First-principles data

DFT (PBEsol) run on Hf₆PtTe₂(10-10) slab [P-62m, No. 189], 13.2 Å film finished: density of states within about 0.2 eV of the Fermi level = 0.910 states/eV per atom
EAM (force field) run on Ag₃Zr₂ [I4/mmm, No. 139] (remark: doubtful: it relaxed to a cell whose proportions differ from the given one's by over 8%) finished: lowest optical phonon at the zone centre (negative if imaginary) = 95.76 cm⁻¹